DFT results

| Formula | System | Theory | Remark | Result |
|---|---|---|---|---|
| adsorbate-free Ru(0001) | C atom (in C10H9Ru; bonded to H, 2 C and Ru; one of 7 alike) of the adsorbed product of the step RuCp2 → C10H9Ru* + H* (RuCp2 dissociates at a C-H bond of a ring), θ = 0.99 nm⁻² | r2SCAN+rVV10 | the product may have lower forms | bond length C-H 1.08 Å; bond length C-C 1.43 Å; bond length C-Ru 2.18 Å; height above the adsorbate-free surface's top heavy atom 5.4 Å |
| diffusion of the O vacancy in bulk rock-salt MgO | charge state q = 0 | DD-PBE0 | not checked against measurements; not relaxed in its magnetic state | migration barrier 4.95 eV |
| the gas-phase ion-pair formation e⁻ + AlH3(NMe3) → AlH2(NMe3)⁺ + H⁻ + e⁻ | - | B2GP-PLYP-D3(BJ)//ωB97X-D3(BJ) | not checked against measurements | thermochemical threshold energy at 0 K 8.33 eV |
| amorphous Al3O3N | reaction Al-O + H2O → Al-OH + H-O of one molecule with one Al-O bond, at one 1.72 Å bond picked as typical, with the attacked Al bonded to 3 O and 1 N, and the leaving O to 3 Al at angles of 109° and 144° to the bond | transition-state theory on r2SCAN+rVV10 | not checked against measurements; a learned potential made the glass; other bonds change too; the search is unsure in glasses with a metal; includes the molecule's move from another atom, where it may react more easily; rough, as the saddle's unstable mode wasn't resolved; the attacked bond doesn't fully break; no tunnelling or back reaction | log10 of the rate constant in s⁻¹ (once the molecule is beside the bond, 400 °C) 11.5; log10 of the rate constant in s⁻¹ (once the molecule is beside the bond, 900 °C) 12.3 |
| adsorbate-free AlAs(110) | reaction Be (adatom) + Al (top layer) → Be (top layer) + Al (adatom) (an adatom's exchange into the top layer), surface cell area 1.36 nm² | transition-state theory on RPBE//r2SCAN+rVV10 | not checked against measurements | log10 of the rate constant of crossing the barrier in s⁻¹ (400 °C) 9.8; log10 of the rate constant of crossing the barrier in s⁻¹ (550 °C) 10.3; log10 of the rate constant of crossing the barrier in s⁻¹ (700 °C) 10.7 |
| isolated slab with 2 metal-atom layers built from bulk P21/c Hf0.5Zr0.5O2 in the (-111) orientation | ordering: alternating Hf/Zr planes, in-plane lattice: relaxed, areas: as cut, adsorbates: none | r2SCAN+rVV10 | not checked against measurements | lower principal in-plane strain from the bulk's lattice (positive if tensile) -3.24 %; higher principal in-plane strain from the bulk's lattice (positive if tensile) -2.36 %; energy gained by relaxing the in-plane lattice 55.0 meV per cation |
| gaseous P(SH) | name: (sulfanyl)phosphorus | ωB97X-D3(BJ) | a ground state's spin is unsure | P-S distance 2.068 Å |
| dissociation of adsorbed CCHCHCO into adsorbed CCCHCO and H on W(110) | - | RPBE//rev-vdW-DF2 | - | activation barrier from the adsorbed reactant 1.16 eV |